In-Ga-Zn oxide (amorphous, 2:1:2 metal atomic ratio), Zn atom (with a share of the trapped electrons; neighbours O at 2.05, 2.07 and 2.13 Å; nearest metal Ga at 2.46 Å; 1.16 Å from the defect) at an O vacancy (charge 0; the missing O was bonded to 1 Ga and 3 Zn; nearest metals Zn at 1.2 Å, Ga at 1.9 Å, Zn at 2.3 Å, Zn at 2.6 Å and Zn at 3.6 Å) by HSE06 ΔSCF on r2SCAN geometries (remark: not checked against measurements; a learned potential made the glass) → core-level Zn 2p binding-energy shift (relative to its element's mean in the defect-free film) 0.22 eV
TaC (Fm-3m), Cd migration by the vacancy mechanism, on C's site, paired with a vacancy of C by optB86b-vdW on r2SCAN geometries (remark: not checked against measurements; activation energies built on it missed their lab check) → migration barrier (in all three dimensions) 3.14 eV, top of the highest hop in which the guest moves (above the lowest guest-vacancy pair) 3.05 eV
cubic ordered In0.25Al0.75P (P-43m, No. 215), K_{In} center, atomically ordered alloy, growth limit most favourable to defect formation, potassium and indium chemical potentials of -0.84 and -0.37 eV, respectively, measured from the elements by r2SCAN with HSE06 band edges + a polaron self-interaction correction (remark: not checked against measurements) → formation energy with Fermi level at valence band top (charge -1) 5.33 eV, formation energy with Fermi level in mid gap 4.13 eV
alpha-gallium(III) nitride, Sc_{Ga}-Vac_{N} associate, ground-state structure at each charge state q by HSE06 hybrid DFT (remark: not checked against measurements) → transition level above the valence band top at a hydrostatic volume change of -1.5% (+1/0) 2.682 eV, transition level above the valence band top at a hydrostatic volume change of +1.5% (+1/0) 2.704 eV, transition level above the valence band top at -2% biaxial strain in the (001) plane (+1/0) 2.440 eV, transition level above the valence band top at +2% biaxial strain in the (001) plane (+1/0) 2.609 eV, transition level above the valence band top at -1% strain under uniaxial stress along [100] in the most favourable orientation (+1/0) 2.654 eV, transition level above the valence band top at +1% strain under uniaxial stress along [100] in the most favourable orientation (+1/0) 2.642 eV
amorphous InGaZnO4 quenched at 270 K/ps, O atom (neighbours Ga at 1.90 Å (which has 5 O), Ga at 2.00 Å (5 O), In at 2.16 Å (4 O); 3.54 Å from the defect) at an O vacancy with one H 3.7 Å away (charge 0; as H on metal; the missing O was bonded to 2 In and 1 Ga; the metals nearest to the vacant site are In at 2.0 Å, Zn at 2.2 Å, Zn at 2.6 Å, Zn at 2.7 Å and Ga at 2.9 Å) by r2SCAN meta-GGA (remark: not checked against measurements; a learned potential made the glass; it may ionize in a larger cell) → isotropic ¹⁷O hyperfine coupling -65.3 MHz, principal ¹⁷O hyperfine value (smallest in size) -54.4 MHz, principal ¹⁷O hyperfine value (middle in size) -54.8 MHz, principal ¹⁷O hyperfine value (largest in size) -86.6 MHz
cubic ordered ZnSe0.25S0.75 (P-43m, No. 215), Sb_{Zn} center, ordered phase of the alloy by HSE06 hybrid DFT (remark: a charge may not be stable; the host's gap may be too narrow) → transition level above valence band (+3/+2) 0.15 eV, transition level below conduction band (+3/+2) 2.89 eV, transition level above valence band (+2/+1) 0.38 eV, transition level below conduction band (+2/+1) 2.66 eV
silicon dangling bond backed by one germanium, one oxygen and one silicon atom near the interface of HfO2/SiO2 on Si0.5Ge0.5(001) strained to the silicon lattice, 0.4 Å into the Si0.5Ge0.5 from interface 4, the lower (001) face of Si0.5Ge0.5 against SiO2, total charge 0, reaction: Si-H + H2O → Si-OH + H2 by r2SCAN+rVV10 (remark: one path at one site in one model; not checked against measurements) → energy of the initial state relative to the neutral passivated site alone and H2O in the gas -1.58 eV, energy of the transition state relative to the neutral passivated site alone and H2O in the gas 0.83 eV
rock-salt magnesia, Ga_{Mg}-Na_{Mg} associate, charge -1, spin 1/2, about C2v symmetry, nucleus: O with 5 Mg at 2.05 to 2.12 Å and 1 Ga at 2.19 Å, 2.19 Å from the atom with the most spin, mean of 2 alike by HSE06 hybrid DFT (remark: this charge is never the stable one) → principal ¹⁷O hyperfine value (smallest in size) -111 MHz, principal ¹⁷O hyperfine value (middle in size) -111 MHz, principal ¹⁷O hyperfine value (largest in size) -143 MHz, core-polarization part of the isotropic ¹⁷O hyperfine coupling 6.50 MHz
uncovered Ni(111) surface, reaction ZnEt2 → ZnEt* + Et* (dissociative adsorption), slab model with a 0.83 nm² lateral cell by r2SCAN+rVV10 (remark: not checked against measurements) → reaction energy (from the separated reactants to the product) -2.22 eV, reaction energy (from the separated reactants to the product, at the best site found) -2.33 eV
cubic carbon (Fd-3m, No. 227), Se_{C} center, spin-polarized, total moment 1 μB at charge state +1 and 0 μB at charge state 0 by HSE06 hybrid DFT (remark: such energies were too low in their lab check) → vertical emission energy if radiative (electron capture at charge +1) 1.03 eV, vertical photoionization energy (electron release from charge 0) 1.84 eV, vertical emission energy if radiative (hole capture at charge 0) 3.45 eV, vertical photoionization energy (hole release from charge +1) 4.27 eV
O vacancy with added N near the amorphous Al2O3/amorphous InGaZn4O7 interface, 1.0 Å deep in a-InGaZn4O7, measured from interface 1 by HSE06 hybrid DFT (remark: one site in one model; a metastable level; a nearby site is lower; a lower state of another sort isn't counted; includes a wider rearrangement of the stack; an unsure charge correction; this method missed its lab check) → transition level above valence band of amorphous InGaZn4O7 (+5/+4) 1.20 eV
F-terminated monoclinic HfO2(001) (7.6 bridging F/nm²), Ge atom (bonded to 4 H) of intact adsorbed GeH4, areal coverage of 0.95 per square nanometer by PBEsol ΔSCF on r2SCAN+rVV10 geometries (remark: its lab check passed, but had no case like this; one of several forms of this termination; the surface is metastable, as it has a lower form; a 3p hole stands in for the 3d one) → core-level Ge 3d5/2 binding energy (from the vacuum level of the adsorbate-free surface, calibrated to one measured line) 36.51 eV